Computed values

r²SCAN+rVV10 run on Al6Sb4Te3 (R3, no. 146) finished: r2SCAN Boltzmann-transport lattice thermal conductivity κl along the best-conducting direction at 300 K = 9.77 W m⁻¹ K⁻¹
r2SCAN meta-GGA run on PtRh3Y3LaSbTe3 (Amm2, no. 38), temperature: 300 finished: r2SCAN Boltzmann-transport lattice thermal conductivity κl along the best-conducting direction at 300 K = 2.00 W m⁻¹ K⁻¹, lattice contribution to the thermal conductivity at 300 K (directional average, single isotope per element, r2SCAN + BTE) = 1.72 W m⁻¹ K⁻¹, Γ_4ph/Γ_total of heat-carrying phonons at 300 K (r2SCAN, BTE) = 12.1 %, phonon mean free path at 50% cumulative lattice thermal conductivity at 300 K (BTE, r2SCAN) = 24.9 nm, κ_lat along the a axis at 300 K from the phonon Boltzmann equation in r2SCAN = 2.00 W m⁻¹ K⁻¹, b-axis lattice thermal conductivity at 300 K from the Boltzmann transport equation with r2SCAN = 1.49 W m⁻¹ K⁻¹
r2SCAN meta-GGA run on MgTa2O6 (P42/mnm), temperature: 300, grain: 20 finished: r2SCAN Boltzmann-transport lattice thermal conductivity κl along the best-conducting direction at 300 K = 6.66 W m⁻¹ K⁻¹, lattice contribution to the thermal conductivity at 300 K (directional average, single isotope per element, r2SCAN + BTE) = 6.34 W m⁻¹ K⁻¹, Γ_4ph/Γ_total of heat-carrying phonons at 300 K (r2SCAN, BTE) = 14.4 %, phonon mean free path at 50% cumulative lattice thermal conductivity at 300 K (BTE, r2SCAN) = 20.8 nm, κ_lat along the a axis at 300 K from the phonon Boltzmann equation in r2SCAN = 6.66 W m⁻¹ K⁻¹, b-axis lattice thermal conductivity at 300 K from the Boltzmann transport equation with r2SCAN = 6.66 W m⁻¹ K⁻¹
r2SCAN meta-GGA run on CaSrO2 (P4/mmm, no. 123) finished: r2SCAN Boltzmann-transport lattice thermal conductivity κl along the best-conducting direction at 300 K = 7.02 W m⁻¹ K⁻¹